amorphous phase of In-Ga-Zn-O with 2:3:1 cation stoichiometry, O atom (bonded to 2 In and 2 Ga; 2.65 Å from the defect) at an O vacancy holding one H (charge +1; as H on metal; the missing O was bonded to 2 In and 2 Ga; nearest metals Ga at 1.9 Å, Ga at 2.4 Å, In at 2.4 Å, In at 2.8 Å and In at 3.4 Å) by r2SCAN (remark: such values missed their lab check; a learned potential made the glass) => ¹⁷O C_Q -3.08 MHz, electric field gradient asymmetry parameter 0.63
amorphous In-Ga-Zn oxide (In:Ga:Zn = 4:1:1), O atom (bonded to 3 In and 1 Zn; 3.73 Å from the defect) at interstitial H (charge -1; as a hydroxyl; nearest metals Ga at 2.5 Å, Ga at 2.5 Å, In at 2.6 Å, In at 2.7 Å and In at 2.8 Å) by HSE06 on r²SCAN geometries (remark: such values missed their lab check; a learned potential made the glass; the structure isn't a minimum in HSE06; metals trap two of the electrons, and in HSE06 such forms are almost never as stable as charge +1) => ¹⁷O C_Q 1.76 MHz
amorphous phase of In-Ga-Zn-O with 3:2:1 cation stoichiometry, O atom (bonded to 3 In and 1 Zn; 3.17 Å from the defect) at an O vacancy holding one H (charge +1; as H on metal; the missing O was bonded to 2 In and 1 Ga; nearest metals Ga at 1.8 Å, In at 2.2 Å, In at 2.3 Å, In at 3.6 Å and Ga at 3.7 Å) by LAK on r²SCAN geometries (remark: such values missed their lab check; a learned potential made the glass) => ¹⁷O C_Q -3.25 MHz
amorphous Ga-Zn oxide (Ga:Zn = 1:1), O atom (bonded to 3 Ga at 1.86 to 1.90 Å) (the higher in coupling of 2 such), defect-free, quenched sample 3 by r2SCAN (remark: such values missed their lab check; a learned potential made the glass) => ¹⁷O C_Q 6.30 MHz, electric field gradient asymmetry parameter 0.32
amorphous In-Zn oxide (In:Zn = 1:2), O atom (bonded to 2 In and 1 Zn; to 3 In and 1 Zn without the defect; 3.85 Å from the defect) at interstitial H (charge +1; as a hydroxyl; nearest metals Zn at 2.4 Å, Zn at 2.5 Å, Zn at 2.5 Å, In at 2.6 Å and Zn at 2.6 Å) by HSE06 on r²SCAN geometries (remark: such values missed their lab check; a learned potential made the glass; the sign means little, as η is near 1) => ¹⁷O C_Q 2.29 MHz
amorphous phase of In-Ga-Zn-O with 10:1:1 cation stoichiometry, O atom (bonded to 4 In; 3.05 Å from the defect) at interstitial H (charge +1; as a hydroxyl; nearest metals In at 2.7 Å, In at 2.7 Å, In at 2.7 Å, In at 3.2 Å and In at 3.2 Å) by r2SCAN (remark: such values missed their lab check; a learned potential made the glass; the structure isn't a minimum in HSE06) => ¹⁷O C_Q 2.41 MHz, electric field gradient asymmetry parameter 0.87
amorphous In-Ga oxide (In:Ga = 3:1), O atom (bonded to 3 In and 1 Ga; to 2 In and 1 Ga without the defect; 3.33 Å from the defect) at interstitial H (charge -1; as a hydroxyl; nearest metals In at 2.6 Å, In at 2.6 Å, In at 2.7 Å, In at 2.7 Å and In at 3.1 Å) by LAK on r²SCAN geometries (remark: such values missed their lab check; a learned potential made the glass; metals trap two of the electrons, and in HSE06 such forms are almost never as stable as charge +1; includes a lasting rearrangement of the glass) => ¹⁷O C_Q 2.09 MHz
gallium zinc oxide (amorphous, 5 Ga per 1 Zn), O atom (bonded to 1 Ga and 2 Zn at 1.82 to 1.91 Å), quenched structure 5, no defects by r2SCAN (remark: such values missed their lab check; a learned potential made the glass) => ¹⁷O C_Q 5.00 MHz, electric field gradient asymmetry parameter 0.56